Computed values

Ge(100)-(2×1):H (one H on each dimer atom) after adsorbing 0.8 HF per nm², surface area of 1.28 nm² per cell | r²SCAN+rVV10 (remark: a rebuilt layer, which a real surface needn't reach; from a provisional projection) | mean F-Ge ICOHP (added F bonded to 1 Ge) -6.66 eV | mean F-Ge bond order ICOBI (added F bonded to 1 Ge) 0.65